silanol-terminated alpha-quartz SiO<sub>2</sub> (0001) surface (9.7 geminal OH/nm²) after a HCl uptake of 2.8 molecules/nm², surface unit cell of 1.44 nm² by r2SCAN+rVV10 → mean Bader charge (added H bonded to 1 Cl) 0.42 e, mean H-Cl bond length (added H bonded to 1 Cl) 1.331 Å
Cl-substituted AlN(0001) (9.0 NH<sub>2</sub> replaced per nm², top Al initially 75% NH<sub>2</sub>-capped and 25% NH<sub>3</sub>-capped), surface unit cell of 1.00 nm² by r2SCAN+rVV10 (remark: the polar slab has an unscreened field) → mean Bader charge (added Cl bonded to 1 Al) -0.82 e, mean Cl-Al bond length (added Cl bonded to 1 Al) 2.134 Å
clean Ni(100) surface after uptake of 16.7 N atoms/nm², surface unit cell of 0.96 nm² by r2SCAN+rVV10 (remark: a rebuilt layer, which a real surface needn't reach; its electronic state is in doubt) → mean Bader charge (added N bonded to 5 Ni) -1.08 e, mean N-Ni bond length (added N bonded to 5 Ni) 1.814 Å
rearranged form of bare C54-TiSi2(001), after adsorbing 0.6 Cl per nm², surface unit cell of 1.57 nm² by r2SCAN+rVV10 (remark: a rebuilt layer, which a real surface needn't reach) → mean Bader charge (added Cl bonded to 2 Ti) -0.72 e, mean Cl-Ti bond length (added Cl bonded to 2 Ti) 2.447 Å
initially bare m-ZrO<sub>2</sub>(-111) after substitution of 1.5 O/nm² by 2 F per O removed, surface unit cell of 1.33 nm² by r2SCAN+rVV10 → mean Bader charge (added F bonded to 1 Zr) -0.78 e, mean F-Zr bond length (added F bonded to 1 Zr) 2.060 Å
H adsorbed on clean Si(111)-2×2 (adatom and rest-atom structure), 1.3 atoms/nm², surface unit cell of 1.53 nm² by r2SCAN+rVV10 → mean Bader charge (added H bonded to 1 Si) -0.66 e, mean H-Si bond length (added H bonded to 1 Si) 1.494 Å
initially bare TiN(100), after adsorbing 16.8 O per nm², 0.71 nm² cell by r2SCAN+rVV10 (remark: a rebuilt layer, which a real surface needn't reach; the slab may be too thin) → mean Bader charge (added O bonded to 2 Ti) -1.13 e, mean O-Ti bond length (added O bonded to 2 Ti) 1.844 Å
clean Al(111) surface after uptake of 1.2 O atoms/nm², surface unit cell of 0.83 nm² by r2SCAN+rVV10 → mean Bader charge (added O bonded to 3 Al, in an fcc hollow) -1.83 e, mean O-Al bond length (added O bonded to 3 Al, in an fcc hollow) 1.840 Å
initially clean (0001) facet of α-phase Al<sub>2</sub>O<sub>3</sub> with HBr adsorbed to a surface density of 0.7 × 10¹⁴ molecules/cm², surface unit cell of 1.37 nm² by r2SCAN+rVV10 → mean Bader charge (added Br bonded to 1 Al) -0.83 e, mean Br-Al bond length (added Br bonded to 1 Al) 2.282 Å
hydroxylated rutile SnO2(110), with 4.7 terminal OH and 4.7 bridging OH per nm², after adsorbing 1.6 HF per nm², surface unit cell of 1.29 nm² by r2SCAN+rVV10 (remark: sensitive to the slab's thickness) → mean Bader charge (added H bonded to 1 O) 0.61 e, mean H-O bond length (added H bonded to 1 O) 0.966 Å
hydroxylated wurtzite ZnO(0001), with 5.6 bridging OH per nm², after adsorbing 0.9 HCl per nm², 1.08 nm² cell by r2SCAN+rVV10 (remark: a rebuilt layer, which a real surface needn't reach; the polar slab has an unscreened field) → mean Bader charge (added H bonded to 1 O) 0.62 e, mean H-O bond length (added H bonded to 1 O) 0.985 Å
surface-hydroxylated m-HfO<sub>2</sub>(001) having 7.6 bridging hydroxyls (OH) per nm² and then taking up 1.9 HF/nm², surface unit cell of 1.05 nm² by r2SCAN+rVV10 → mean Bader charge (added F bonded to 1 Hf) -0.77 e, mean F-Hf bond length (added F bonded to 1 Hf) 1.993 Å
initially bare C-type (bixbyite) In<sub>2</sub>O<sub>3</sub>(111) after HF adsorption to a surface coverage of 5.1 per square nanometer, surface unit cell of 1.78 nm² by r2SCAN+rVV10 (remark: a rebuilt layer, which a real surface needn't reach) → mean Bader charge (added H bonded to 1 O) 0.62 e, mean H-O bond length (added H bonded to 1 O) 0.972 Å
initially bare rutile TiO2(110), after adsorbing 5.2 HBr per nm², 1.15 nm² cell by r2SCAN+rVV10 (remark: sensitive to the slab's thickness) → mean Bader charge (added H bonded to 1 O) 0.61 e, mean H-O bond length (added H bonded to 1 O) 0.978 Å
monolayer MoS<sub>2</sub> with 11.5 S atoms per nm² each replaced by 2 O, surface unit cell of 1.40 nm² by r2SCAN+rVV10 (remark: a rebuilt layer, which a real surface needn't reach) → mean Bader charge (added O bonded to 2 Mo, with at least one of those over 0.6 Å above it) -1.08 e, mean O-Mo bond length (added O bonded to 2 Mo, with at least one of those over 0.6 Å above it) 1.949 Å
GaN(10-10), initially unterminated, after 4.1 N/nm² were exchanged for 3 Cl each, surface unit cell of 0.99 nm² by r2SCAN+rVV10 (remark: a rebuilt layer, which a real surface needn't reach) → mean Bader charge (added Cl bonded to 2 Ga) -0.58 e, mean Cl-Ga bond length (added Cl bonded to 2 Ga) 2.290 Å
initially bare CoSi2(111), ending in a Si-Co-Si trilayer, after adsorbing 12.8 H per nm², 1.10 nm² cell by r2SCAN+rVV10 → mean Bader charge (added H bonded to 1 Co and 1 Si) -0.47 e, mean H-Co bond length (added H bonded to 1 Co and 1 Si) 1.596 Å, mean H-Si bond length (added H bonded to 1 Co and 1 Si) 1.698 Å
hydroxylated (111) surface of MgO bearing 13.1 bridging OH groups per nm², following replacement of 13.1 of these groups per nm² with chlorine, surface unit cell of 0.92 nm² by r2SCAN+rVV10 (remark: a rebuilt layer, which a real surface needn't reach) → mean Bader charge (added Cl bonded to 3 Mg) -0.88 e, mean Cl-Mg bond length (added Cl bonded to 3 Mg) 2.526 Å
hydroxylated bixbyite Y<sub>2</sub>O<sub>3</sub> (111) slab, 3.1 bridging OH per nm², 2.1 OH per nm² replaced by Cl, surface unit cell of 1.94 nm² by r2SCAN+rVV10 → mean Bader charge (added Cl bonded to 3 Y) -0.81 e, mean Cl-Y bond length (added Cl bonded to 3 Y) 2.894 Å
initially bare GaAs(110), after adsorbing 0.7 HF per nm², 1.35 nm² cell by r2SCAN+rVV10 → mean Bader charge (added H bonded to 1 As) -0.20 e, mean H-As bond length (added H bonded to 1 As) 1.510 Å
initially bare Ge(100), with buckled dimers (p(2×2)), after adsorbing 1.6 Br per nm², 1.28 nm² cell by r2SCAN+rVV10 → mean Bader charge (added Br bonded to 1 Ge) -0.47 e, mean Br-Ge bond length (added Br bonded to 1 Ge) 2.335 Å
initially clean NiSi(010) (Pnma setting, b the shortest axis) after adsorption of 7.1 F/nm², surface unit cell of 1.13 nm² by r2SCAN+rVV10 (remark: a rebuilt layer, which a real surface needn't reach; the starting surface has a lower form) → mean Bader charge (added F bonded to 1 Si) -0.87 e, mean F-Si bond length (added F bonded to 1 Si) 1.596 Å
clean W(110) surface after uptake of 28.3 F atoms/nm², surface unit cell of 0.85 nm² by r2SCAN+rVV10 (remark: a rebuilt layer, which a real surface needn't reach) → mean Bader charge (added F bonded to 2 W) -0.68 e, mean F-W bond length (added F bonded to 2 W) 2.077 Å
initially bare Si0.5Ge0.5(100), with buckled dimers (p(2×2)), after adsorbing 4.9 HF per nm², 1.23 nm² cell by r2SCAN+rVV10 (remark: a rebuilt layer, which a real surface needn't reach; one random arrangement of the alloy) → mean Bader charge (added H bonded to 1 Ge) -0.28 e, mean H-Ge bond length (added H bonded to 1 Ge) 1.532 Å
4H-SiC(0001), with one H on each top Si atom, after adsorbing 2.0 O per nm², surface unit cell of 0.98 nm² by r2SCAN+rVV10 (remark: a rebuilt layer, which a real surface needn't reach; on the hexagonally stacked one of this polytype's two terraces) → mean Bader charge (added O bonded to 1 H and 1 Si) -1.45 e, mean O-Si bond length (added O bonded to 1 H and 1 Si) 1.650 Å, mean O-H bond length (added O bonded to 1 H and 1 Si) 0.964 Å
initially bare β-Si3N4(10-10), after replacing 0.8 N per nm² by 3 F each, 1.32 nm² cell by r2SCAN+rVV10 (remark: a rebuilt layer, which a real surface needn't reach) → mean Bader charge (added F bonded to 1 Si) -0.87 e, mean F-Si bond length (added F bonded to 1 Si) 1.579 Å
clean Cu(110) surface after uptake of 22.3 H atoms/nm², surface unit cell of 0.72 nm² by r2SCAN+rVV10 → mean Bader charge (added H bonded to 4 Cu) -0.25 e, mean H-Cu bond length (added H bonded to 4 Cu) 1.756 Å
restructured, hydroxylated h-La<sub>2</sub>O<sub>3</sub>(0001) surface bearing OH, after OH-to-Br exchange at 0.8 sites per nm², surface unit cell of 1.20 nm² by r2SCAN+rVV10 → mean Bader charge (added Br bonded to 3 La) -0.79 e, mean Br-La bond length (added Br bonded to 3 La) 3.324 Å
H-covered diamond(100) at 15.8 H atoms/nm², starting from the clean (2×1) symmetric-dimer surface, surface unit cell of 1.01 nm² by r2SCAN+rVV10 (remark: r2SCAN+rVV10's magnetism here may be an artefact) → mean Bader charge (added H bonded to 1 C) -0.03 e, mean H-C bond length (added H bonded to 1 C) 1.095 Å
hydroxylated β-Ga2O3(010), with 5.8 terminal OH and 5.8 bridging OH per nm², after adsorbing 4.4 HCl per nm², 1.37 nm² cell by r2SCAN+rVV10 → mean Bader charge (added Cl bonded to 1 Ga) -0.67 e, mean Cl-Ga bond length (added Cl bonded to 1 Ga) 2.376 Å
HCl-treated amorphous InGaZnO<sub>4</sub> (bare before treatment, 6.0 HCl/nm² adsorbed), surface unit cell of 1.16 nm² by r2SCAN+rVV10 (remark: a rebuilt layer, which a real surface needn't reach; one patch of a glass that a learned potential made) → mean Bader charge (added H bonded to 1 O) 0.62 e, mean H-O bond length (added H bonded to 1 O) 0.983 Å
initially bare Pd(110), after adsorbing 18.7 Cl per nm², 0.86 nm² cell by r2SCAN+rVV10 (remark: a rebuilt layer, which a real surface needn't reach; its electronic state is in doubt; r2SCAN+rVV10's magnetism here may be an artefact) → mean Bader charge (added Cl bonded to 3 Pd, with at least one of those over 0.6 Å above it) -0.39 e, mean Cl-Pd bond length (added Cl bonded to 3 Pd, with at least one of those over 0.6 Å above it) 2.409 Å